Calculated properties

CCSD(T)//ωB97X-D3(BJ) predicts that the gas-phase dissociative electron attachment e⁻ + BCl3(PMe3) → BCl2(PMe3) + Cl⁻ (remark: not checked against measurements) has a thermochemical reaction threshold ΔE(0 K) of 1.15 eV. r2SCAN+rVV10//rev-vdW-DF2 predicts that the bond-breaking step IrH(PF3)4* → Ir(PF3)4* + H* on phosphorus-precovered iridium (111), 5.0 P nm⁻² (surface cell area 1.61 nm²) (remark: the same calculation in rev-vdW-DF2 missed its lab check on clean surfaces' barriers) has a barrier height from the adsorbed reactant to the transition state of 1.46 eV, a reverse barrier referenced to the products adsorbed separately of 2.18 eV and a transition-state energy referenced to the vapour-phase reactant of 0.67 eV. RPBE//rev-vdW-DF2 predicts that the reaction Ru(hfac)2(CO)2* → Ru(CF3C(O)CC(CF3)O)(hfac)(CO)2* + H* on Ru(0001) precovered with 15.7 Zn per nm² (1.59 nm² cell, hfac: hexafluoroacetylacetonate) (remark: the barrier may be too high, as the path starts above the reactants' lowest state) has a transition-state energy referenced to the vapour-phase reactant of 4.83 eV. r2SCAN meta-GGA predicts that an O atom (bonded to 3 Ga; 2.23 Å from the defect) at interstitial H (charge -1; as H on metal; nearest metals Ga at 1.5 Å, Ga at 2.6 Å, Ga at 2.6 Å, Ga at 2.7 Å and Ga at 3.4 Å) in am-Ga2O3 (remark: not checked against measurements; a learned potential made the glass; usually not the lowest form at this charge; without the cell's charged background, about 0.2 eV higher per unit of positive charge; with the core hole its sign may differ) has an initial-state ΔBE(O 1s) vs. the O mean in the defect-free film of -0.43 eV and an O 1s BE shift (initial state only, same atom, defective minus pristine) of -0.14 eV. PBEsol with a finer k-mesh on r2SCAN+rVV10 geometries gives (001)-oriented polar orthorhombic Hf0.5Zr0.5O2 (space group Pca2_1) between short-circuited (110)-oriented tungsten electrodes (8 cation planes thick, ordered alloy, bcc W strained to fit the film, abrupt single-domain model, polarization relative to cubic fluorite, Nb replacing the metal in the top electrode's first plane) (remark: not checked against measurements) an energy difference between polarization states (up minus down) of 0.61 J/m². r2SCAN-D4/SMD//B3LYP-D4 predicts that the aqueous cleavage of the Zn-Te bond of Zn(OH)(H2O)2-TeH (a cluster model of ZnTe) by H3PO4 (3 further explicit waters, etchant at 1 mol/L, a path on which the metal first binds the new group) (remark: this method missed its lab check; includes the metal's uptake of water; the metal may hold too few waters) has a Gibbs free energy of the reactant complex relative to the separated reactants at 25 °C of -47.7 kJ/mol, a ΔG of TS1 for Zn-O bond formation at 25 °C with respect to the separate reactants of -22.9 kJ/mol, a ΔG(INT) relative to isolated reactants (bond unbroken, new metal-bound group other than H₂O, T = 25 °C) of -61.4 kJ/mol, a Gibbs energy of the Zn–Te cleavage transition state (TS2) at 25 °C measured from the reactants at infinite separation of -15.4 kJ/mol and a free energy of the product complex with respect to the isolated reactants at 25 °C of -29.9 kJ/mol. r2SCAN ΔSCF on r2SCAN+rVV10 geometries gives a Cl atom (in Cl4Si2; bonded to Si, and to Si of the surface; Cl-Si 2.41 Å, Cl-surface Si 2.15 Å; one of 2 alike) of reacted Si2Cl6 (split into Cl4Si2 (on N and Si) and 2 × Cl (on Si)) on bare (0001) face of beta-Si3N4 (surface concentration Γ = 0.67 nm⁻²) (remark: not checked against measurements; the surface is metastable, as it has a lower form; other products may be lower) an EB(Cl 2p3/2) − EB(Cl 2p3/2, Cl bonded to Si in Si2Cl6 gas) of -0.89 eV, a Cl 2p3/2 BE shift, initial-state part (reference: Cl bonded to Si in gas-phase Si2Cl6) of 0.61 eV and a Cl 2p3/2 BE shift due to final-state effects, referenced to Cl bound to Si in Si2Cl6 vapor of -1.50 eV. r2SCAN meta-GGA gives the chlorine–carbon complex (Cl(C)–C(Si)) in 4H-SiC (4H polytype, charge 0, Cs symmetry, atom: the defect's C, with 3 C as neighbours) an Einstein wavenumber ν̃_E in the stiffest direction with the remaining atoms held fixed of 736 cm^-1, an Einstein wavenumber along the intermediate principal axis (all other atoms fixed) of 728 cm^-1 and a ν̃_E (softest axis, all other atoms fixed) of 514 cm^-1. PBEsol on HSE06 geometries predicts that the tungsten–strontium complex (W(Hf)–Sr(Hf)) in monoclinic HfO2 (space group P2_1/c, monoclinic) (charge +1, spin 1/2, about C1 symmetry, nucleus: W with 7 O at 1.80 to 2.24 Å, part of the defect, 3.87 Å from the atom with the most spin) (remark: transition-metal guests' couplings missed their lab check; this charge is never the stable one; the isotropic part lacks core polarization) has an axial part b of the tungsten-183 hyperfine interaction (A∥ = a_iso + 2b) of 0.04 MHz. RPBE//rev-vdW-DF2 gives the dissociation of adsorbed BH3 into adsorbed BH2 and H on N(CH3)2-precovered Mo(321) (3.6 N(CH3)2 per nm²) (surface cell area 1.11 nm²) (remark: the layer rearranges into a higher form than its reference, and a lower one may exist) a reverse barrier referenced to the products adsorbed separately of 0.55 eV. RPBE ΔSCF on r2SCAN+rVV10 geometries gives a surface Pd atom (bonded to 9 Pd, and to N of the adsorbate; 0.3 Å above the adsorbate-free surface's top heavy atom; one of 3 alike) beside intact adsorbed HfCp(NMe2)3 on Pd(111) (clean surface) (surface concentration Γ = 0.95 nm⁻²) (remark: its lab check passed, but had no case like this) a Pd 3d5/2 core-level binding energy (CLBE, Fermi-level reference, aligned to one measured peak) of 335.39 eV and a Pd 3d5/2 BE shift from the substrate signal of 0.30 eV. r2SCAN-D4//ωB97X-D3(BJ) gives the oxidative addition [Rh(Me-amd)(CO)2] + HBr → [RhH(Me-amd)Br(CO)2] in the gas phase (Me-amd: N,N'-dimethylacetamidinate) (remark: the same calculation in ωB97M-V missed its lab check on activation energies) an enthalpy of the singlet transition state relative to the separated reactants at 298 K of 10.0 kJ/mol. r2SCAN on HSE06 geometries gives the hydrogen–magnesium complex (H(i)–Mg(Hf)) in HfZrO4 (space group Pc, monoclinic) (polar orthorhombic phase, Hf and Zr in alternate (001) planes, charge 0, spin 1/2, about C1 symmetry, nucleus: Zr with 7 O at 2.02 to 2.28 Å, 2.27 Å from the atom with the most spin) (remark: this charge is never the stable one; the isotropic part is numerically unsure by about 3 MHz; the isotropic part lacks core polarization; in a test radical the isotropic part was over 25% off the all-electron value) an isotropic hyperfine parameter a for zirconium-91 of 7.73 MHz. r2SCAN on HSE06 geometries gives Al on C's site next to Sn on C's site in C (space group Fd-3m) (charge 0, spin 1/2, about Cs symmetry, nucleus: C with 4 C at 1.50 to 1.62 Å and 1 Al at 2.11 Å, 2.98 Å from the atom with the most spin, mean of 2 alike) (remark: in a test radical the isotropic part was over 25% off the all-electron value) an isotropic ¹³C hyperfine coupling constant of -15.0 MHz and a dipolar ¹³C hyperfine coupling constant T (A∥ = a_iso + 2T) of 1.17 MHz. r2SCAN on r2SCAN+rVV10 geometries predicts that the reaction Si-Si + CH3OH → Si-OCH3 + H-Si of one molecule with one Si-Si bond in hydrogenated amorphous silicon, with 10% H (modelled as H12Si108) (at one 2.36 Å bond picked as typical, with the attacked Si bonded to 4 Si, and the leaving Si to 4 Si at angles of 88°, 102° and 111° to the bond) (remark: not checked against measurements; a learned potential made the glass; some cells of the glass have a lower form) has an encounter complex energy relative to the infinitely separated molecule and glass of 0.31 eV. PBEsol on HSE06 geometries gives the strontium–niobium complex (Sr(Zr)–Nb(Zr)) in m-ZrO2 (charge 0, spin 1/2, about C1 symmetry, nucleus: Zr with 7 O at 2.03 to 2.25 Å, 3.12 Å from the atom with the most spin) (remark: this charge is never the stable one; the isotropic part lacks core polarization) a ⁹¹Zr anisotropic hyperfine coupling constant b (A∥ = a + 2b) of 0.15 MHz. r2SCAN meta-GGA gives a Ga atom (bonded to 4 O; 3.86 Å from the defect) at an O vacancy with one H 3.7 Å away (charge -1; as H on metal; the missing O was bonded to 1 In, 1 Ga and 2 Zn; the metals nearest to the vacant site are Ga at 1.2 Å, Ga at 1.7 Å, Ga at 2.8 Å, Zn at 3.0 Å and In at 3.3 Å) in melt-quenched amorphous InGaZnO4 (quench rate 3 K/ps) (remark: such values missed their lab check; a learned potential made the glass; it may ionize in a larger cell; metals trap two of the electrons, and in HSE06 such forms are almost never as stable as charge +1; the sign means little, as η is near 1) a ⁷¹Ga C_Q of -10.9 MHz and an EFG tensor asymmetry of 0.93. r2SCAN meta-GGA gives beryllium at the tantalum position in TaN (space group P-6m2, hexagonal) (element-rich limits at μi = μi(pure element) or where a vacancy formation energy reaches zero, other compounds neglected) (remark: not checked against measurements) a dissolution energy of Be from bulk Be (Ta-rich) of 3.69 eV and a dissolution energy of Be from bulk Be (N-rich) of 1.04 eV. transition-state theory with Eckart tunneling on PBE0-D3(BJ)//ωB97X-D3(BJ) gives the protolysis WOCl4 + CH3C(O)OH → WO(CH3C(O)O)Cl3 + HCl (gas phase) (remark: the same calculation in ωB97M-V missed its lab check on rates; overstated, as the saddle lies below the reactants) a log10 of the high-pressure-limit rate constant (cm³ molecule⁻¹ s⁻¹) at 100 °C of -13.4, a log10 of the high-pressure-limit rate constant (cm³ molecule⁻¹ s⁻¹) at 200 °C of -13.6, a log10 of the high-pressure-limit rate constant (cm³ molecule⁻¹ s⁻¹) at 300 °C of -13.7 and a log10 of the high-pressure-limit rate constant (cm³ molecule⁻¹ s⁻¹) at 400 °C of -13.8. GGA-PBEsol predicts that the band of the bend of OH bonded to three La (mixed with the bend of OH bonded to Hf and two La; the 3rd highest in wavenumber of 3 such; 6 modes per cell) at the reacting site after the step O-H* + HfCl4 → O-HfCl3* + HCl on hydroxylated hexagonal La2O3(0001) with 10.0 × 10¹⁴ OH per cm² (cell area 1.2 nm²) (remark: not checked against measurements; one of several forms of this termination; the product may have lower forms; less sure, as it couples to atoms that were held) has an infrared intensity I⊥ (per cell, field perpendicular to the surface plane) of 6.9 km/mol. PBEsol ΔSCF on r2SCAN geometries predicts that the magnesium–aluminum complex (Mg(Ti)–Al(Ti)) in rutile TiO2 (charge -3, atom: Mg with 6 O at 2.03 to 2.07 Å, part of the defect) (remark: such values missed their lab check, which had only other elements; the frozen core may make Mg's shifts 10 to 20% too large) has a Mg 2p core-level binding energy shift relative to substitutional Mg on the Ti site in charge state -2 of -0.01 eV. HISS + transition-state theory with r2SCAN prefactors gives interstitial hydrogen in amorphous indium titanium oxide (In:Ti = 5:1) (S4 (155-atom structural model)) (remark: a learned potential made the glass; the activation energy is too high, to judge by measurements on In-Ga-Zn oxides) an Ea(D) of the defect (q = +1, 100–400 °C) of 1.01 eV and a base-10 logarithm of the diffusivity prefactor D0 in cm²/s in the +1 charge state, 100–400 °C of -1.5. r2SCAN + T-matrix and Boltzmann transport gives a titanium interstitial defect in c-BAs (q = +1, S = 3/2, without phonon–carrier scattering, n_def = 1×10²⁰ cm⁻³) (remark: this method missed its lab check on dopants that give free carriers; leaves out scattering by the defect's spin or reorientation) a loss of lattice thermal conductivity (LTC) at 300 K of 91 % and an increase in thermal resistivity at 300 K of 7.1 m K/kW. DFT-LDA gives Ti-doped m-HfO2 (P21/c), 12.5 cat% Ti (Hf28Ti4O64 SQS supercell, one configuration, matched to the polar phase's (001) plane at 0% biaxial strain, own lowest-energy orientation) (remark: not checked against measurements) a ΔE vs. polar Pca21 film of -52.1 meV per formula unit.